First-principles data

Task: estimate the r2SCAN result for chalcopyrite BeGeN₂ (+1.6% isotropic strain within the (100) plane).
Answer: V/N 9 Å³ per atom

Task: estimate the HSE06 result for Y₄O (yttrium oxide) [Pm-3m, no. 221].
Answer: density of electronic states g(E) within roughly 0.4 eV on either side of the Fermi level 1.054 states/eV per atom, elastic stiffness coefficient c11 47.37 GPa, elastic stiffness coefficient c12 64.42 GPa, elastic stiffness coefficient c44 47.05 GPa and maximum phonon frequency at Γ (simulation cell) 232.0 cm⁻¹

Q: What does r2SCAN give for B₄P₂BiSb [P-4m2, no. 115]?
A: The volumetric mass density is 5.989 g/cm3, the mean nearest-neighbor separation is 2.088 Å, the unit-cell parameter a is 3.474 Å, the c is 10.02 Å and the average Bi-site bond length (4 nearest neighbors) is 2.299 Å.

Task: estimate the EAM (force field) result for Au3Cu5 [Cmmm] (+2.4% biaxial strain in the (001) plane).
Answer: total energy per atom referenced to zero strain 6.263 meV per atom and average of the two in-plane principal stresses (tension taken as positive) 2.882 GPa

Task: estimate the rSCAN result for MnNiSi4 [P4/mmm].
Answer: density of electronic states g(E) within roughly 0.2 eV on either side of the Fermi level 0.448 states/eV per atom

Task: estimate the MACE-MPA-0 (machine-learned potential) result for Sr₂AgGa intermetallic [Fm-3m, no. 225].
Answer: shear modulus (VRH average) 18.35 GPa, Young's modulus (Voigt–Reuss–Hill average) 44.99 GPa, elastic stiffness coefficient c11 45.81 GPa, elastic stiffness coefficient c12 18.13 GPa, elastic stiffness coefficient c44 22.16 GPa and Hill-averaged Poisson ratio 0.226

Task: estimate the GFN1-xTB (tight binding) result for Ga₆P₅As [Pmm2, no. 25].
Answer: V/N 23 Å³ per atom

Q: What does PBEsol give for ZrTaSi₂ (zirconium tantalum silicide) [Pmc2₁, no. 26]?
A: The incompressibility is 181 GPa.